Computed values

compound, system, method, shortest bond length between an O atom of the adsorbate and an Ti atom of the surface [Å]
ethanoic acid adsorbed on the clean (100) face of TiN, 0.86 intact molecules per nm², rev-vdW-DF2, 2.19